NbCs₂SbO₆ (space group #11) by r2SCAN → r2SCAN phonon-mode CTE compensation ratio −α_neg/α_pos at room temperature 0.0 %